Crystal, Space group, System, Functional, Remark, Result, expt.
CoFe intermetallic, #166, lattice parameters set to PtFe values, PBEsol, -, density of states within about 0.2 eV of the Fermi level 1.261 states/eV per atom; mean Fermi velocity 2.570 10⁵ m/s; spin polarisation near the Fermi level -74.27 %; largest spin moment on one atom 2.783 μB, "unstrained CoFe (Pm-3m): ordered moment = 2.9 μB (for Fe, ordered alloy, neutron diffraction and magnetometer)"
TaNbN (tantalum niobium nitride), #8, under uniaxial strain of +0.8% in the [100] direction, MACE-MPA-0 (machine-learned potential), -, volume 13.7 Å³ per atom, -
cuprite (dicopper oxide), -, "+2.4% biaxial strain parallel to (001), zero out-of-plane strain", PET-OMAD-S (machine-learned potential), -, "energy relative to the unstrained cell 10.50 meV/atom; mean in-plane stress, positive in tension 5.271 GPa", -
Zr4CoAg, I422, -, rev-vdW-DF2, doubtful: it includes the strain energy of another functional's geometry, formation energy -0.09 eV per atom, -
SnSiO4, I41md, -, LDA, -, hole mass (harmonic mean over directions) 1.431 m_e, -
RbLaIrO4 (rubidium lanthanum iridium oxide), #107, -, MACE-MPA-0 (machine-learned potential), -, lowest optical phonon at the zone centre (negative if imaginary) -34.63 cm⁻¹, -
h-boron nitride, -, pressure: 4.5 GPa, rev-vdW-DF2, -, mean electron effective mass 0.41 electron masses, -
HfTa2Nb2N5 (hafnium tantalum niobium nitride), #107, (001) in-plane biaxial strain of +1.5%, PBE, -, "mean in-plane stress, positive in tension 10.09 GPa", -